{"compound": "wurtzite AlN", "space_group": "P6₃mc, No. 186", "system": "Sr on the Al site, charge +2, spin 3/2, about Cs symmetry, nucleus: Al with 4 N at 1.85 to 1.94 Å, 1.94 Å from the atom with the most spin, mean of 2 alike", "method": "PBEsol on HSE06 geometries", "remark": "the ground state is unsure", "quadrupole coupling constant CQ(²⁷Al) [MHz]": 8.33, "site spin magnetisation (Voronoi-cell integration) [electrons]": 0.002}